Zr$_{0.9}$Si$_{0.1}$O$_{1.71}$N$_{0.19}$/1L WS$_2$
functional: r2SCAN meta-GGA
remark: a learned potential made the glass; this method failed its lab check
insulator density: 4.886 g/cm³
insulator's optical permittivity: 4.441

amorphous Ge0.9Mg0.1O1.9 on Ga2AsP
functional: r2SCAN meta-GGA
remark: a learned potential made the glass; this method failed its lab check
insulator density: 3.625 g/cm³
insulator's optical permittivity: 2.643